alpha-Al2O3 (R-3c), Zn on Al's site next to a vacancy of O, charge 0, spin 1/2, about C1 symmetry, nucleus: Al with 5 O at 1.79 to 1.98 Å, 2.79 Å from the atom with the most spin by r²SCAN on HSE06 geometries => quadrupole coupling eQVzz/h of ²⁷Al 5.66 MHz, net spin on the atom (in its Voronoi cell) 0.079 electrons
wurtzite AlN (P63mc), Cr on Al's site, charge +1, spin 1, about C3v symmetry, nucleus: Al with 4 N at 1.87 to 1.94 Å, 3.07 Å from the atom with the most spin, mean of 3 alike by DFT-HSE06 => quadrupole coupling eQVzz/h of ²⁷Al 6.37 MHz, field-gradient asymmetry η 0.15, net spin on the atom (in its Voronoi cell) 0.005 electrons, net s spin on the atom (in its PAW sphere) 0.002 electrons, net p spin on the atom (in its PAW sphere) 0.003 electrons, net d spin on the atom (in its PAW sphere) 0.001 electrons